Simulation summary

compound & case & functional & remark & result \\
\hline
amorphous Ga-Zn oxide (Ga:Zn = 5:1) & Ga atom (bonded to 4 O; 3.21 Å from the defect) at an O vacancy holding one H (charge +1; as H on metal; the missing O was bonded to 3 Ga; nearest metals Ga at 1.6 Å, Ga at 1.9 Å, Ga at 3.0 Å, Ga at 3.2 Å and Ga at 3.6 Å) & HSE06 on r2SCAN geometries & such values missed their lab check; a learned potential made the glass; includes a lasting rearrangement of the glass & ⁷¹Ga quadrupole coupling constant (C_Q) 13.1 MHz \\
amorphous In-Ga oxide (In:Ga = 1:5) & Ga atom (bonded to 4 O; to 5 O without the defect; 2.52 Å from the defect) at an O vacancy holding one H (charge +1; as H on metal; the missing O was bonded to 4 Ga; nearest metals Ga at 1.9 Å, Ga at 2.2 Å, Ga at 2.3 Å, Ga at 2.5 Å and Ga at 3.3 Å) & HSE06 on r2SCAN geometries & such values missed their lab check; a learned potential made the glass & ⁷¹Ga quadrupole coupling constant (C_Q) -19.8 MHz \\
amorphous gallium zinc oxide with an atomic Ga:Zn ratio of 2:1 & Ga atom (with a share of the trapped electrons; neighbours O at 1.81, 1.96 and 1.99 Å; nearest metal Ga at 2.59 Å; 1.46 Å from the defect) at an O vacancy with one H 2.8 Å away (charge -1; as H on metal; the missing O was bonded to 2 Ga and 1 Zn; the metals nearest to the vacant site are Ga at 1.5 Å, Ga at 1.5 Å, Zn at 2.6 Å, Ga at 3.5 Å and Zn at 3.5 Å) & LAK on r2SCAN geometries & such values missed their lab check; a learned potential made the glass; metals trap two of the electrons & ⁷¹Ga quadrupole coupling constant (C_Q) -32.3 MHz; asymmetry parameter η of the electric field gradient tensor 0.34 \\
amorphous indium gallium oxide with an atomic In:Ga ratio of 1:2 & Ga atom (bonded to 4 O; 3.87 Å from the defect) at interstitial H (charge -1; as a hydroxyl; nearest metals Ga at 2.3 Å, Ga at 2.4 Å, Ga at 2.6 Å, Ga at 3.0 Å and In at 3.3 Å) & LAK on r2SCAN geometries & such values missed their lab check; a learned potential made the glass; metals trap two of the electrons, and in HSE06 such forms are almost never as stable as charge +1 & ⁷¹Ga quadrupole coupling constant (C_Q) 9.4 MHz \\
amorphous Ga2O3 & Ga atom (bonded to 5 O; to 4 O without the defect; 3.78 Å from the defect) at interstitial H (charge -1; as a hydroxyl; nearest metals Ga at 2.5 Å, Ga at 2.5 Å, Ga at 2.8 Å, Ga at 2.9 Å and Ga at 3.1 Å) & HSE06 on r2SCAN geometries & such values missed their lab check; a learned potential made the glass; metals trap two of the electrons & ⁷¹Ga quadrupole coupling constant (C_Q) 18.7 MHz \\